Calculated properties

## CsRbTeCl4Br2 (space group I-4m2)
WC results
computed band gap: 2.4 eV

## (10-10) La3In2Ge surface (space group P-3m1), 18.6 Å thick film
AM05 results
computed band gap: 0.0 eV

## (11-20) MgBe2P2 surface (space group P-3m1), 5.4 Å thick film
r2SCAN results
computed band gap: 0.8 eV

## (100) MgLaGa2Al surface (space group I-4m2), 8.6 Å thick film
HSE06 results
computed band gap: 0.0 eV

## KAuGa2Te4 (space group I-4)
PBEsol results
computed band gap: 0.0 eV

## CuAuAl2Se4 (space group I-4)
HSE06 results
computed band gap: 1.8 eV

## SrPt2In2 (space group P21/m)
r2SCAN results
computed band gap: 0.0 eV

## FePdNi3 (space group P-1), (100) surface, 8.2 Å film
HSE06 results
computed band gap: 0.0 eV

## (100) CaIr2SiGe surface (space group I4mm), 6.2 Å thick film
LDA results
computed band gap: 0.0 eV

## (11-20) Ta2AlC surface (space group R3m), 9.2 Å thick film
HSE06 results
computed band gap: 0.0 eV
experiment: bulk Ta2AlC (211 MAX phase, P63/mmc): band gap = 0 eV (a metal, no gap)

## Bi2In2Sb2Te9 (space group C2/m), freestanding sheet, 2-layer slab
r²SCAN+D3(BJ) results
computed band gap: 0.4 eV

## (110) RuCoGa2 surface (space group Fm-3m), 10.3 Å thick film
HSE06 results
computed band gap: 0.0 eV